Calculated properties

Crystal & Symmetry & System & Functional & Remark & Result & lab value \\
\hline
orthorhombic Al₂NP & Pmn2₁, #31 & - & MACE-MPA-0 (machine-learned potential) & - & shear modulus (Hill average) 49.74 GPa; Young's modulus (Hill average) 130.4 GPa; highest zone-centre vibration of the computed cell 582.3 cm⁻¹; Poisson's ratio (Hill average) 0.311; Vickers hardness (empirical estimate) 7.510 GPa; longitudinal speed of sound in a polycrystal 8.088 km/s & - \\
monoclinic O₂Si(010) surface & Cc, #9 & film 4.4 angstroms in thickness & BLYP+D3(BJ) & doubtful: it includes the strain energy of another functional's geometry & surface energy 0.8 J/m2 & O2Si (amorphous): mean surface energy = 0.26 J/m² (296 K, total surface energy, anhydrous, heat of solution) \\
LaPd2As2 & I4/mmm & - & AM05 & - & density of states within about 0.4 eV of the Fermi level 0.355 states/eV per atom & - \\
orthorhombic ordered Ta₀.₅Nb₀.₅As₀.₅P₀.₅(010) surface & Imm2, #44 & film 5.1 angstroms in thickness & MACE-MPA-0 (machine-learned potential) & - & surface energy 2.2 J/m2 & - \\
monoclinic manganese nickel chloride (MnNi₂Cl₆) & C2/m, #12 & two-dimensional crystal, 2-layer-thick film & vdW-DF-cx & - & electron affinity 5.7 eV & - \\
orthorhombic tungsten chromium silicide (WCr₂Si₆) & C222, #21 & (001)-oriented surface, film 19.2 angstroms in thickness & DFT (LDA) & doubtful & work function 4.5 eV & - \\
trigonal ordered Cd₀.₅Zn₀.₅S₀.₅Se₀.₅ & P3m1, #156 & - & PET-OMat-S (machine-learned potential) & - & formation energy -0.7 eV/atom & - \\
SnSb2Se2Te2 & R3m & In substituting for Sn, 1 in 4 & r²SCAN+rVV10 & - & substitution energy -0.1 eV & - \\
hcp Fe(101̄0) surface & - & film 4.3 angstroms in thickness & EAM (force field) & doubtful: this method may have relaxed the cell to another structure than the given one & surface energy 1.4 J/m2 & Fe (phase not stated): mean surface energy = 2.1 J/m² (generally measured just below melting point) \\
AlIn3Se4 & P1 & - & r²SCAN+D4 & - & volume 27 Å³/atom & - \\
orthorhombic Al₃As₂P & Cmc2₁, #36 & - & DFT (PBE) & - & mean distance from As to its 4 nearest neighbours 2.476 Å & - \\
TiNbO4 & Cmmm & (100) surface, 9.9 Å film & DFT (PBEsol) & - & density of states within about 0.2 eV of the Fermi level 0.439 states/eV per atom & - \\
monoclinic Ni-Al compound NiAl₃ & C2/m, #12 & - & DFT (PBEsol) & - & density of states within about 0.2 eV of the Fermi level 0.467 states/eV per atom; mean Fermi velocity 6.558 10⁵ m/s & - \\
rhombohedral In-Bi compound In₅Bi & R3̄m, #166 & neutral indium vacancy defect (10-fold site), Bi-rich environment, 24 atoms per supercell & DFT (PBE) & - & formation energy 0.5 eV & - \\
tetragonal Nb-Ru-Al compound NbRu₂Al(110) surface & P4/mmm, #123 & film 4.4 angstroms in thickness & DFT (LDA) & - & density of states within about 0.2 eV of the Fermi level 1.010 states/eV per atom & - \\
TaS2 & R-3m & N substituting for S (site 2 of 2), 1 in 16 & PBE+D3(BJ) & - & density of states within about 0.4 eV of the Fermi level 0.395 states/eV per atom & - \\
tetragonal ordered GaSb₀.₂₅As₀.₅P₀.₂₅ & P4̄2m, #111 & - & DFT (PBEsol) & - & longitudinal speed of sound in a polycrystal 4.834 km/s; transverse speed of sound in a polycrystal 2.803 km/s; elastic Debye temperature 323.9 K & - \\
α-Si₂Th(110) surface & - & film 7.2 angstroms in thickness & DFT (LDA) & doubtful: it includes the strain energy of another functional's geometry & surface energy 1.2 J/m2 & - \\
Bi2Te3-type In₂Te₃ & R3̄m, #166 & tellurium-site bismuth (6-fold site), doped with 8.33% bismuth & PBE+D3(BJ) & - & lattice constant a 4.301 Å; lattice constant c 28.05 Å; mean distance from the doped site to its 6 nearest neighbours 3.133 Å; change in volume per atom -0.103 % & - \\
triclinic As₂S₃ & P1̄, #2 & two-dimensional crystal, 2-layer-thick film & PET-MAD-S 1.6+D3(BJ) (machine-learned potential) & - & cleavage energy 0.3 J/m2 & - \\
CuAu-ordered GaP₀.₅As₀.₅ & - & - & PET-MAD-S 1.6+D3(BJ) (machine-learned potential) & - & volume 21 Å³/atom & - \\
monoclinic ordered InSbSe₀.₅Te₂.₅ & Cm, #8 & - & PBEsol+D3(BJ) & doubtful & density of states within about 0.4 eV of the Fermi level 0.275 states/eV per atom & - \\
orthorhombic ClCsI₅RbSn & Imm2, #44 & - & AM05 & doubtful: the cell and its end members may not have kept one structure & energy of mixing from Cs2SnClI5 and Rb2SnClI5 in the I4mm structure 0.462 meV/atom & - \\
tetragonal ordered Ga₀.₅Al₀.₅N(110) surface & P4/mmm, #123 & film 6.2 angstroms in thickness & DFT (PBEsol) & - & electron affinity 3.9 eV & - \\